Simulation summary

[r2SCAN+rVV10] V2Bi (space group I4/mmm): calculated band gap = 0.00 eV
[r2SCAN+rVV10] GaCO3F (space group P2_1/c): volume = 10.0 Å³/atom